{"formula": "4H-tin(IV) sulfide", "sg": "P63mc", "case": "two-dimensional structure, 4 layers", "observed": "SnS2 (P-3m1): electron affinity 4.16 eV (single crystal, 300 K, slight surface contamination, possible band bending, XPS and IPES)", "xc": "DFT-HSE06", "CBM depth below vacuum [eV]": 5.07}
{"formula": "CoAuSi2", "sg": "Pmn21", "case": "(100) surface, 3.5 Å film", "xc": "r2SCAN+rVV10", "density of states N(E) averaged over approximately EF ± 0.2 eV [states/eV per atom]": 0.335}